DFT results

Q: What does r²SCAN+SOC give for a Ca_Y center in YRu2CP [C2/c] (1 out of 6) (remark: doubtful: it includes the strain energy of another functional's geometry)?
A: The substitutional energy is 1.03 eV.

Q: What does DFT (PBEsol) give for a W_Zr center (site 1 of 2) in ZrCo3B2 [R-3m] (1 out of 6)?
A: The substitutional energy is 1.23 eV.

Task: estimate the SevenNet-l3i5 (machine-learned potential) result for a Mn_Mo center (site 2 of 3) in TiNbMo6 [P4/mmm] (1 out of 24).
Answer: substitutional energy 0.16 eV

Task: estimate the HSE06 hybrid DFT result for an O_N center in ScHfN2 [P6_3/mmc] (1 out of 16).
Answer: substitutional energy -1.57 eV

Task: estimate the SevenNet-0 (machine-learned potential) result for Ni substituting for In in AuIn2 [Fm-3m] (1 in 16).
Answer: substitutional energy 1.36 eV

Task: estimate the r2SCAN meta-GGA result for a Gd_La center in La2Ni9Si [Cmmm] (1 out of 6) (remark: doubtful).
Answer: substitutional energy -0.31 eV

Task: estimate the vdW-DF2 result for a Cu_W center in scheelite-type barium tungstate (1 out of 4) (remark: doubtful: it includes the strain energy of another functional's geometry).
Answer: substitutional energy 12.68 eV

Q: What does MACE-MPA-0 (machine-learned potential) give for a W_Nb center (next to 2 Cu and 12 Nb) in Nb3Cu2 [I4/mmm] (1 out of 15)?
A: The substitutional energy is -0.11 eV.

Q: What does HSE06 hybrid DFT give for a Ca_Sr center (15-fold site) in Sr3PtSn3 [P-1] (1 out of 12)?
A: The substitutional energy is 0.02 eV.

Task: estimate the DFT (PBEsol) result for W substituting for Ag in Ag [Fm-3m] (1 in 27) (remark: doubtful).
Answer: substitutional energy 3.64 eV

Task: estimate the HSE06 hybrid DFT result for a Sb_Pb center (site 2 of 2) in Pb3Sn2HgSe6 [P-1] (1 out of 9) (remark: doubtful: it includes the strain energy of another functional's geometry).
Answer: substitutional energy 1.08 eV

Task: estimate the r2SCAN meta-GGA result for a Pb_Ge center (4-fold site) in YPt2Ge2 [Cmme] (1 out of 12) (remark: doubtful: it relaxed to a cell whose proportions differ from the given one's by over 8%).
Answer: substitutional energy 1.32 eV

Q: What does r2SCAN meta-GGA give for a Sn_In center (next to 2 Ca, 8 In and 2 Rh) in CaRhIn4 [Pmma] (1 out of 16) (remark: doubtful)?
A: The substitutional energy is 0.12 eV.

Q: What does AM05 give for a S_N center (next to 6 Ta) in Ta2Nb4C3N3 [P-3m1] (1 out of 12) (remark: doubtful: it includes the strain energy of another functional's geometry)?
A: The substitutional energy is 2.43 eV.

Task: estimate the DFT (PBEsol) result for In substituting for Ti in Rb2TiBr6 [Fm-3m] (1 in 4).
Answer: substitutional energy 3.32 eV

Task: estimate the DFT (PBEsol) result for Ta substituting for Nb (next to 6 Mo, 6 Nb and 2 W) in Nb5W2Mo5 [C2/m] (1 in 15).
Answer: substitutional energy -0.09 eV